| Compound | Space group | Case | Method | Remark | Result |
|---|---|---|---|---|---|
| anticotunnite magnesium silicide | - | (001) surface, thickness t = 12.0 Å | HISS | - | density of states within about 0.2 eV of the Fermi level 0.082 states/eV per atom |
| Co8Sn | I4/mmm | - | r2SCAN+rVV10 | - | density of states within about 0.2 eV of the Fermi level 0.621 states/eV per atom; spin polarisation near the Fermi level -53.69 %; largest spin moment on one atom 1.879 μB |
| AuNiPt4 | P4/mmm, No. 123 | (110) surface, thickness t = 7.8 Å | HSE06 | - | density of states within about 0.2 eV of the Fermi level 0.419 states/eV per atom; spin polarisation near the Fermi level -7.68 %; largest spin moment on one atom 1.456 μB |
| GaCu2CaGe | Imm2, No. 44 | (100) surface, thickness t = 12.0 Å | r2SCAN | - | density of states within about 0.2 eV of the Fermi level 0.315 states/eV per atom |
| Ta3Te4 | P63/m, No. 176 | (0001) surface, thickness t = 5.3 Å | HISS | - | density of states within about 0.2 eV of the Fermi level 0.339 states/eV per atom |
| AgAu4Pd4 | I4/mmm, No. 139 | (100) surface, thickness t = 12.7 Å | PBEsol | - | density of states within about 0.2 eV of the Fermi level 0.747 states/eV per atom |
| AgIrMoW | Pmma, No. 51 | (001) surface, thickness t = 9.8 Å | HSEsol | - | density of states within about 0.2 eV of the Fermi level 0.730 states/eV per atom |
| In2Ag3Au2 | C2/m, No. 12 | (100) surface, thickness t = 9.6 Å | r2SCAN+SOC | - | density of states within about 0.2 eV of the Fermi level 0.314 states/eV per atom |
| TbTl3 | Pm-3m | - | LDA | not the ground state | density of states within about 0.2 eV of the Fermi level 3.114 states/eV per atom; mean Fermi velocity 1.234 10⁵ m/s; spin polarisation near the Fermi level -84.56 %; largest spin moment on one atom 5.755 μB |
| Nb2ZrCN2 | P-3m1, No. 164 | (10-10) surface, thickness t = 5.5 Å | r2SCAN+SOC | - | density of states within about 0.2 eV of the Fermi level 0.466 states/eV per atom |
| ZrMnS3 | P21/m, No. 11 | - | optB86b-vdW | - | density of states within about 0.2 eV of the Fermi level 0.290 states/eV per atom; spin polarisation near the Fermi level 61.06 %; largest spin moment on one atom 4.047 μB |
| CuLaCa2 | P4mm, No. 99 | - | LDA | - | density of states within about 0.2 eV of the Fermi level 1.283 states/eV per atom; mean Fermi velocity 2.161 10⁵ m/s |